Simulation summary

compound & symmetry & method & compression modulus [GPa] \\
\hline
BaRh$_5$P$_2$ (barium rhodium phosphide) & Immm & r2SCAN & 146 \\
ZnIn$_2$SnAs$_4$ (zinc indium tin arsenide) & I-42m & r2SCAN & 60 \\
calcium ferrite-type In$_2$SrO$_4$ & - & r²SCAN+rVV10 & 151 \\
HfSnO4 & P2/c & r²SCAN+rVV10 & 199 \\
FeV2O6 & C2/m & r²SCAN+U & 55 \\
ZrSnO4 & Cmmm & r²SCAN+rVV10 & 214 \\
Sc-Bi compound Sc$_5$Bi$_2$ & Pnma & PBEsol & 61 \\
Y-Rh-In compound Y$_2$Rh$_3$In$_5$ & Cmc2$_1$ & r2SCAN & 101 \\